DFT results

According to transition-state theory on r2SCAN+rVV10, the reaction N-H* + RuCpEt(CO)2 → N-RuEt(CO)2* + CpH (RuCpEt(CO)2 = dicarbonyl(cyclopentadienyl)(ethyl)ruthenium) at a full inhibitor layer of acetic acid (bound by AcOH + NH2* → C2H3O2* + NH3; 4.3 per nm²), less one molecule per cell, on amorphous Si3N4 with 4.3 NH2 and 4.3 NH per nm² (1.16 nm² cell, gas at 10 Pa) (remark: not checked against measurements; its edge-sharing tetrahedra may be unusually reactive; one patch of a glass that a learned potential made; the slab has a lower form; with estimated vibrations) has a base-10 logarithm of the per-site net rate in s⁻¹ at 150 °C, assuming no competing reactions of -19.9, a base-10 logarithm of the per-site net rate in s⁻¹ at 250 °C, assuming no competing reactions of -16.4 and a base-10 logarithm of the per-site net rate in s⁻¹ at 350 °C, assuming no competing reactions of -14.1.

According to DFT (r2SCAN), wurtzite-type Al0.75Sc0.25N with gallium substituted on 8.33% of the cation sites (fully relaxed Al32Sc12Ga4N48 supercell, one special quasi-random structure) has a static dielectric constant in the c-plane, strain-clamped of 9.23 and a low-frequency dielectric constant for E ∥ c, clamped cell of 11.99.

At the hybrid DFT (HSE06) level, a germanium vacancy (V_Ge) in tetragonal GeO2 (charge -2, spin 1, about Ci symmetry, nucleus: O with 3 Ge at 1.88 to 1.93 Å, 2.48 Å from the atom with the most spin, mean of 2 alike) shows a ¹⁷O principal hyperfine coupling constant (smallest in magnitude) of -1.10 MHz, a ¹⁷O HFC principal value A_ii (second largest in magnitude) of -1.42 MHz, a largest-magnitude principal value of the ¹⁷O hyperfine tensor of -20.3 MHz and a core-polarisation term of the isotropic ¹⁷O HFCC of 5.08 MHz.

At the r2SCAN ΔSCF on r2SCAN+rVV10 geometries level, a C atom (bonded to H, O and 2 C) of intact adsorbed AlMe2(OiPr) on hydroxylated α-Al2O3(0001) surface with 15.3 bridging OH groups per nm² (0.73 nm⁻² coverage) (remark: not checked against measurements) shows a C 1s binding energy shift relative to C bonded to H, O and 2 C in gas-phase AlMe2(OiPr) of -1.37 eV, an initial-state part of the C 1s shift (relative to C bonded to H, O and 2 C in gaseous AlMe2(OiPr)) of -0.59 eV and a final-state (screening) part of the C 1s shift (relative to C bonded to H, O and 2 C in gaseous AlMe2(OiPr)) of -0.78 eV.